First-principles data

trigonal rubidium sodium protactinium bromide (RbNaPaBr$_{6}$) (space group P$\bar{3}$1c, trigonal) | r2SCAN+rVV10 | absolute local spin moment on Pa including SOC: 0.90 Bohr magnetons | total m$_{s}$ (with SOC): 0.94 μB per formula unit
monoclinic strontium bismuth ruthenium oxide (Sr$_{2}$BiRuO$_{6}$) (space group P2$_{1}$/c, monoclinic) | r2SCAN | absolute local spin moment on Ru including SOC: 1.60 Bohr magnetons
monoclinic Na$_{3}$UGe$_{2}$Te$_{6}$ (space group C2/m, monoclinic) | r2SCAN+rVV10 | absolute local spin moment on U including SOC: 1.51 Bohr magnetons
orthorhombic cesium neptunium niobium oxide (CsNpNbO$_{6}$) (space group Imma, orthorhombic) | r2SCAN+U | absolute local spin moment on Np including SOC: 0.97 Bohr magnetons
tetragonal chromium tin ruthenium oxide (CrSnRuO$_{6}$) (space group P4$_{2}$nm, tetragonal) | r2SCAN+U | absolute local spin moment on Cr including SOC: 2.32 Bohr magnetons | absolute local spin moment on Ru including SOC: 1.50 Bohr magnetons
orthorhombic intermetallic TiNiRuPt (space group Pmmm, orthorhombic) | r2SCAN | absolute local spin moment on Ni including SOC: 0.33 Bohr magnetons | absolute local spin moment on Ru including SOC: 0.24 Bohr magnetons | total m$_{s}$ (with SOC): 0.51 μB per formula unit
tetragonal titanium nickel antimonide (Ti$_{5}$NiSb$_{2}$) (space group I4/mcm, tetragonal) | r2SCAN | absolute local spin moment on Ni including SOC: 0.37 Bohr magnetons | total m$_{s}$ (with SOC): 2.50 μB per formula unit
rhombohedral sodium iridium fluoride (NaIrF$_{6}$) (space group R$\bar{3}$, rhombohedral) | r2SCAN | absolute local spin moment on Ir including SOC: 0.79 Bohr magnetons
tetragonal intermetallic Ni$_{12}$Pt$_{3}$Zn (space group P4/mmm, tetragonal) | r2SCAN | absolute local spin moment on Pt including SOC: 0.37 Bohr magnetons | total m$_{s}$ (with SOC): 9.97 μB per formula unit
tetragonal intermetallic CsRbEu$_{2}$Bi$_{2}$ (space group P4mm, tetragonal) | r2SCAN+rVV10 | absolute local spin moment on Eu including SOC: 6.91 Bohr magnetons | total m$_{s}$ (with SOC): 13.97 μB per formula unit
orthorhombic calcium bismuth iridium oxide (CaBi$_{2}$IrO$_{8}$) (space group Cmmm, orthorhombic) | r2SCAN | absolute local spin moment on Ir including SOC: 0.59 Bohr magnetons
tetragonal calcium gold fluoride (CaAuF$_{4}$) (space group I4/mcm, tetragonal) | r2SCAN | absolute local spin moment on Au including SOC: 0.56 Bohr magnetons
monoclinic AgTeO$_{4}$ (space group C2/c, monoclinic) | r2SCAN | absolute local spin moment on Ag including SOC: 0.38 Bohr magnetons
tetragonal intermetallic ScZr$_{2}$TiBi$_{2}$ (space group I4mm, tetragonal) | r2SCAN | absolute local spin moment on Ti including SOC: 1.42 Bohr magnetons
tetragonal YbB$_{2}$C (space group P4$_{2}$/mbc, tetragonal) | r2SCAN | absolute local spin moment on Yb including SOC: 0.28 Bohr magnetons
YMnTe3 (space group P21/m) | r2SCAN+rVV10 | absolute local spin moment on Mn including SOC: 4.13 Bohr magnetons | total m$_{s}$ (with SOC): 4.07 μB per formula unit
Ni2PdPt5 (space group P1) | r2SCAN | absolute local spin moment on Ni including SOC: 1.10 Bohr magnetons | absolute local spin moment on Pd including SOC: 0.19 Bohr magnetons | absolute local spin moment on Pt including SOC: 0.27 Bohr magnetons | total m$_{s}$ (with SOC): 3.58 μB per formula unit
Sc6CoTe2 (space group P-62m) | r2SCAN | absolute local spin moment on Co including SOC: 1.11 Bohr magnetons
tetragonal intermetallic MoPt$_{12}$Al$_{3}$ (space group P4/mmm, tetragonal) | r2SCAN | absolute local spin moment on Mo including SOC: 0.54 Bohr magnetons | total m$_{s}$ (with SOC): 0.57 μB per formula unit
monoclinic silver plutonium bromide (Ag$_{2}$PuBr$_{8}$) (space group C2/m, monoclinic) | r2SCAN+rVV10 | absolute local spin moment on Pu including SOC: 3.86 Bohr magnetons
rhombohedral YbPu(BO$_{3}$)$_{2}$ (space group R$\bar{3}$, rhombohedral) | r2SCAN+U | absolute local spin moment on Yb including SOC: 0.57 Bohr magnetons | absolute local spin moment on Pu including SOC: 4.09 Bohr magnetons | total m$_{s}$ (with SOC): 3.99 μB per formula unit
triclinic Yb$_{2}$Pt(BO$_{3}$)$_{2}$ (space group P$\bar{1}$, triclinic) | r2SCAN | absolute local spin moment on Yb including SOC: 0.68 Bohr magnetons | absolute local spin moment on Pt including SOC: 0.17 Bohr magnetons | total m$_{s}$ (with SOC): 1.73 μB per formula unit
tetragonal uranium vanadium oxide (UV$_{2}$O$_{6}$) (space group P4$_{2}$/mnm, tetragonal) | r2SCAN+U | absolute local spin moment on U including SOC: 0.29 Bohr magnetons | absolute local spin moment on V including SOC: 1.47 Bohr magnetons | total m$_{s}$ (with SOC): 3.97 μB per formula unit
orthorhombic francium copper aluminum fluoride (FrCuAlF$_{6}$) (space group Imma, orthorhombic) | r2SCAN | absolute local spin moment on Cu including SOC: 0.78 Bohr magnetons
tetragonal intermetallic Nb$_{2}$WCo$_{9}$ (space group P4/mmm, tetragonal) | r2SCAN | absolute local spin moment on Nb including SOC: 0.31 Bohr magnetons | absolute local spin moment on W including SOC: 0.27 Bohr magnetons | total m$_{s}$ (with SOC): 4.57 μB per formula unit
Na2TaCl6 (space group P21/c) | r2SCAN+rVV10 | absolute local spin moment on Ta including SOC: 0.53 Bohr magnetons | total m$_{s}$ (with SOC): 0.97 μB per formula unit
Sr4MnSnO8 (space group P4/mmm) | r2SCAN+U | absolute local spin moment on Mn including SOC: 2.61 Bohr magnetons
monoclinic thallium calcium manganese bromide (TlCaMnBr$_{5}$) (space group C2/c, monoclinic) | r2SCAN+U+rVV10 | absolute local spin moment on Mn including SOC: 4.43 Bohr magnetons
triclinic Ni$_{3}$Co$_{2}$Sb(PO$_{4}$)$_{6}$ (space group P1, triclinic) | r2SCAN+U | absolute local spin moment on Co including SOC: 2.64 Bohr magnetons | total m$_{s}$ (with SOC): 1.00 μB per formula unit
Rb2PtNp3O12 (space group R-3m) | r2SCAN+U | absolute local spin moment on Np including SOC: 0.95 Bohr magnetons | total m$_{s}$ (with SOC): 0.95 μB per formula unit
monoclinic rubidium yttrium plutonium oxide (Rb$_{3}$Y$_{2}$PuO$_{6}$) (space group C2/m, monoclinic) | r2SCAN+U | absolute local spin moment on Pu including SOC: 4.25 Bohr magnetons
VPt (space group Pmma) | r2SCAN | absolute local spin moment on V including SOC: 1.33 Bohr magnetons